First-principles data

Crystal, Symmetry, Method, Result
KFeI4, "I222, no. 23", r2SCAN+rVV10, magnetic moment 0.00 μB/atom
MgCr3O6, R3, r2SCAN, computed least direct gap 0.15 eV